DFT results

amorphous InGaZnO4, O atom (bonded to 3 In and 1 Zn; 2.99 Å from the defect) at interstitial H (charge +1; as a hydroxyl; nearest metals Zn at 2.2 Å, Zn at 2.4 Å, Zn at 2.7 Å, In at 2.7 Å and In at 2.9 Å) / LAK on r²SCAN geometries (remark: such values missed their lab check; a learned potential made the glass) / quadrupole coupling C_Q of ¹⁷O: -2.63 MHz